We ran rev-vdW-DF2 on AlH(Me-amd) adsorbed on Al/Cu-terminated θ-CuAl2(101) (Me-amd: N,N'-dimethylacetamidinate) and found that its closest Al(ads)–Cu(surf) contact is 2.36 Å, its shortest Al_ads–Al_surf distance is 2.91 Å, its closest N(ads)–Al(surf) contact is 2.07 Å, its largest Al-N bond length inside the adsorbate is 2.07 Å, its largest C-N bond length inside the adsorbate is 1.48 Å and its Al–C bond length in the adsorbate is 2.46 Å.